Calculated properties

Compound & Symmetry & System & Method & Remark & Result \\
\hline
alpha-quartz silica & P3221 & fluorine-for-oxygen substitution complexed with a silicon monovacancy, charge 0, spin 1/2, about C1 symmetry, nucleus: O with 1 O at 1.45 Å and 1 Si at 1.69 Å, 2.81 Å from the atom with the most spin & r2SCAN on HSE06 geometries & in a test radical the isotropic part was over 25% off the all-electron value & a_iso(¹⁷O) -11.4 MHz; electron–nuclear dipolar coupling constant T for ¹⁷O (A∥ = A_iso + 2T) -3.69 MHz \\
monoclinic hafnium oxide & - & tungsten at an interstitial site, charge +1, spin 1/2, about C1 symmetry, nucleus: O with 4 Hf at 2.15 to 2.42 Å and 1 W at 2.20 Å, 2.2 Å from the atom with the most spin & hybrid DFT (HSE06) & - & a_iso(¹⁷O) -5.87 MHz; electron–nuclear dipolar coupling constant T for ¹⁷O (A∥ = A_iso + 2T) -3.06 MHz; ¹⁷O quadrupole coupling constant -2.41 MHz; η_EFG 0.37; atomic spin population (Voronoi partitioning) 0.029 electrons; s-projected spin magnetization within the atom's PAW sphere 0.001 electrons \\
α-Al2O3 & R-3c & Si on Al's site next to a vacancy of O, charge -2, spin 1/2, about C1 symmetry, nucleus: O with 3 Al at 1.76 to 1.83 Å, 2.74 Å from the atom with the most spin & r2SCAN on HSE06 geometries & in a test radical the isotropic part was over 25% off the all-electron value & a_iso(¹⁷O) -62.5 MHz; electron–nuclear dipolar coupling constant T for ¹⁷O (A∥ = A_iso + 2T) -7.96 MHz \\
anatase titanium dioxide & I41/amd & magnesium-for-titanium substitution, charge -1, spin 1/2, about C2v symmetry, nucleus: O with 3 Ti at 1.93 to 1.99 Å, 2.71 Å from the atom with the most spin, mean of 4 alike & r2SCAN on HSE06 geometries & this charge is never the stable one; in a test radical the isotropic part was over 25% off the all-electron value & a_iso(¹⁷O) -11.5 MHz; electron–nuclear dipolar coupling constant T for ¹⁷O (A∥ = A_iso + 2T) -8.03 MHz \\
disilicon dinitride oxide & Cmc21 & phosphorus-for-silicon substitution, charge 0, spin 1/2, about C1 symmetry, nucleus: O with 2 Si at 1.61 Å, 3.82 Å from the atom with the most spin & hybrid DFT (HSE06) & this charge is never the stable one & a_iso(¹⁷O) -7.28 MHz; electron–nuclear dipolar coupling constant T for ¹⁷O (A∥ = A_iso + 2T) -0.64 MHz; ¹⁷O quadrupole coupling constant -5.21 MHz; η_EFG 0.13; atomic spin population (Voronoi partitioning) 0.006 electrons; s-projected spin magnetization within the atom's PAW sphere 0.001 electrons \\
m-zirconia & - & iron-for-zirconium substitution, charge +1, spin 5/2, about C1 symmetry, nucleus: O with 1 Fe at 2.22 Å and 2 Zr at 2.25 to 2.28 Å, 2.22 Å from the atom with the most spin & PBEsol on HSE06 geometries & not a gapped ground state in this method & a_iso(¹⁷O) -14.7 MHz; electron–nuclear dipolar coupling constant T for ¹⁷O (A∥ = A_iso + 2T) -17.1 MHz; ¹⁷O quadrupole coupling constant -9.54 MHz; atomic spin population (Voronoi partitioning) 0.756 electrons \\
rutile GeO2 & P42/mnm & N on O's site, charge 0, spin 1/2, about C2v symmetry, nucleus: O with 3 Ge at 1.87 to 1.91 Å, 2.69 Å from the atom with the most spin, mean of 4 alike & r2SCAN on HSE06 geometries & in a test radical the isotropic part was over 25% off the all-electron value & a_iso(¹⁷O) -1.94 MHz; electron–nuclear dipolar coupling constant T for ¹⁷O (A∥ = A_iso + 2T) -2.80 MHz \\
cubic yttrium oxide & - & nitrogen-for-oxygen substitution, charge +2, spin 1/2, about C1 symmetry, nucleus: O with 4 Y at 2.17 to 2.35 Å, 4.65 Å from the atom with the most spin & r2SCAN on HSE06 geometries & in a test radical the isotropic part was over 25% off the all-electron value & a_iso(¹⁷O) -2.43 MHz; electron–nuclear dipolar coupling constant T for ¹⁷O (A∥ = A_iso + 2T) -1.48 MHz \\
wurtzite zinc oxide & - & gallium-for-zinc substitution complexed with a zinc monovacancy, charge +1, spin 1, about Cs symmetry, nucleus: O with 3 Zn at 1.89 to 1.91 Å, 3.49 Å from the atom with the most spin & hybrid DFT (HSE06) & - & a_iso(¹⁷O) -3.93 MHz; electron–nuclear dipolar coupling constant T for ¹⁷O (A∥ = A_iso + 2T) -3.14 MHz; ¹⁷O quadrupole coupling constant 2.84 MHz; η_EFG 0.01; atomic spin population (Voronoi partitioning) 0.039 electrons; s-projected spin magnetization within the atom's PAW sphere 0.001 electrons \\
β-gallium oxide & C2/m & nitrogen at an interstitial site, charge 0, spin 1/2, about C1 symmetry, nucleus: O with 3 Ga at 1.83 to 1.95 Å, 2.74 Å from the atom with the most spin & PBEsol on HSE06 geometries & - & a_iso(¹⁷O) -8.46 MHz; electron–nuclear dipolar coupling constant T for ¹⁷O (A∥ = A_iso + 2T) -2.53 MHz; ¹⁷O quadrupole coupling constant 6.55 MHz; atomic spin population (Voronoi partitioning) 0.015 electrons \\
IGZO & P2/m & nitrogen-for-oxygen substitution complexed with antisite zinc on the gallium sublattice, Ga and Zn ordered in rows, charge +1, spin 1/2, on the O site with 2 Ga and 2 Zn at a mean 1.99 Å, about Cs symmetry, nucleus: O with 1 N at 1.35 Å and 1 In at 2.14 Å, 1.35 Å from the atom with the most spin & PBEsol on HSE06 geometries & this charge is never the stable one & a_iso(¹⁷O) -15.0 MHz; electron–nuclear dipolar coupling constant T for ¹⁷O (A∥ = A_iso + 2T) -53.4 MHz; ¹⁷O quadrupole coupling constant -10.6 MHz; atomic spin population (Voronoi partitioning) 0.322 electrons \\
ordered Hf0.5Zr0.5O2 & Pc & magnesium-for-hafnium substitution, polar orthorhombic phase, Hf and Zr in alternate (001) planes, charge -1, spin 1/2, about C1 symmetry, nucleus: O with 2 Hf at 2.03 to 2.21 Å and 1 Zr at 2.17 Å, 2.6 Å from the atom with the most spin & hybrid DFT (HSE06) & - & a_iso(¹⁷O) -13.6 MHz; electron–nuclear dipolar coupling constant T for ¹⁷O (A∥ = A_iso + 2T) -12.1 MHz; ¹⁷O quadrupole coupling constant 1.91 MHz; η_EFG 0.66; atomic spin population (Voronoi partitioning) 0.068 electrons; s-projected spin magnetization within the atom's PAW sphere 0.002 electrons \\
hafnon (hafnium silicate) & - & nitrogen-for-oxygen substitution, charge +2, spin 1/2, about C1 symmetry, nucleus: O with 1 Si at 1.60 Å and 2 Hf at 2.14 to 2.33 Å, 2.48 Å from the atom with the most spin & hybrid DFT (HSE06) & a lower, rearranged state exists & a_iso(¹⁷O) -7.32 MHz; electron–nuclear dipolar coupling constant T for ¹⁷O (A∥ = A_iso + 2T) -9.17 MHz; ¹⁷O quadrupole coupling constant -2.95 MHz; η_EFG 0.77; atomic spin population (Voronoi partitioning) 0.051 electrons; s-projected spin magnetization within the atom's PAW sphere 0.001 electrons \\
rutile SnO2 & P42/mnm & Si on Sn's site, charge +1, spin 1/2, about C2v symmetry, nucleus: O with 1 Si at 1.82 Å and 2 Sn at 2.12 to 2.14 Å, 2.64 Å from the atom with the most spin, mean of 4 alike & r2SCAN on HSE06 geometries & in a test radical the isotropic part was over 25% off the all-electron value & a_iso(¹⁷O) -5.22 MHz; electron–nuclear dipolar coupling constant T for ¹⁷O (A∥ = A_iso + 2T) -8.11 MHz \\
periclase (magnesium oxide) & - & magnesium monovacancy complexed with hydrogen at an interstitial site, charge +1, spin 1, about Cs symmetry, nucleus: O with 5 Mg at 2.12 to 2.23 Å, 2.96 Å from the atom with the most spin & r2SCAN on HSE06 geometries & HSE06, which gave the structure, may spread the hole too far; in a test radical the isotropic part was over 25% off the all-electron value & a_iso(¹⁷O) -33.1 MHz; electron–nuclear dipolar coupling constant T for ¹⁷O (A∥ = A_iso + 2T) -39.3 MHz \\
bixbyite indium oxide & Ia-3 & lithium-for-indium substitution, charge -1, spin 1/2, on the In site with 6 O at a mean 2.19 Å, about C1 symmetry, nucleus: O with 3 In at 2.17 to 2.28 Å, with the most spin & DD-PBE0 on HSE06 geometries & this charge is never the stable one & a_iso(¹⁷O) -47.4 MHz; electron–nuclear dipolar coupling constant T for ¹⁷O (A∥ = A_iso + 2T) -127 MHz; ¹⁷O quadrupole coupling constant -13.1 MHz; atomic spin population (Voronoi partitioning) 0.852 electrons \\